Computed values

Na substituting for K in FrKCl2 (space group R-3m) (1 in 7) was studied in r²SCAN, where its energy of substitution equals 0.57 eV.
Within OFR2, a substitutional Y impurity at the Sc site (Y_{Sc}) (15-fold site) in Sc₅Si₃ (space group P6₃/mcm) (1/30 substitution) (remark: doubtful: it includes the strain energy of another functional's geometry) is found to have an energy of substitution of 0.14 eV.
A substitutional Au impurity at the Ni site (Au_{Ni}) in Hf₂ZrNi (space group P4/mmm) (1/8 substitution) was studied in PET-OMat-S (machine-learned potential), where its energy of substitution equals 0.00 eV.
As substituting for Se in LiCu2TaSe4 (space group P-42m) (1 in 16) was studied in PBEsol, where its energy of substitution equals 1.99 eV.
Within PBEsol, a substitutional Pb impurity at the Ag site (Pb_{Ag}) (next to 5 Ag and 5 Sc) in Sc₂AuAg₃ (space group P4mm) (1/12 substitution) is found to have an energy of substitution of 0.35 eV.
Within PET-OMat-S (machine-learned potential), a substitutional Gd impurity at the Ag site (Gd_{Ag}) in chalcopyrite silver indium telluride (1/8 substitution) is found to have an energy of substitution of -1.44 eV.
A substitutional Co impurity at the Ir site (Co_{Ir}) in Sr₂CaIr (space group Pnma) (1/8 substitution) was studied in r²SCAN, where its energy of substitution equals 2.41 eV.
Pb substituting for Al in LuAlO3 (space group Imma) (1 in 8) was studied in BEEF-vdW (remark: doubtful: it includes the strain energy of another functional's geometry), where its energy of substitution equals 9.06 eV.
A substitutional vanadium impurity at the Mn site (site 2 of 4) in Mn₁₃Si₃ (space group Pm-3m) (1/26 substitution) was studied in PBEsol (remark: doubtful), where its energy of substitution equals -0.82 eV.
A substitutional Al impurity at the Hg site (Al_{Hg}) in Hg₂Zn₅Se₇ (space group Imm2) (1/4 substitution) was studied in PBEsol, where its energy of substitution equals -0.33 eV.
Cr substituting for W in HfWSi (space group Pnma) (1 in 8) was studied in LDA (remark: doubtful: it includes the strain energy of another functional's geometry), where its energy of substitution equals 0.22 eV.
A substitutional Bi impurity at the Si site (Bi_{Si}) in nickel monosilicide (space group Pmmn) (1/16 substitution) was studied in MACE-MPA-0 (machine-learned potential) (remark: doubtful), where its energy of substitution equals 3.10 eV.